First-principles data

MoW3Te8, sheet / Stillinger-Weber (force field) / Γ-point frequency of the computational cell's topmost phonon branch 304.1 cm^-1
AlGaSb2 [P-4m2] / DFT (PBE) / Γ-point frequency of the computational cell's topmost phonon branch 315.8 cm^-1 / enthalpy of mixing ΔH_mix from the F-43m end members GaSb and AlSb 3.558 meV/atom